{"compound": "YPt3Al2", "space_group": "P63/mmc, hexagonal", "method": "r2SCAN", "mean Bader atomic volume of yttrium [Å³]": 14.1, "mean Bader atomic volume of platinum [Å³]": 25.4, "mean Bader atomic volume of aluminum [Å³]": 6.1}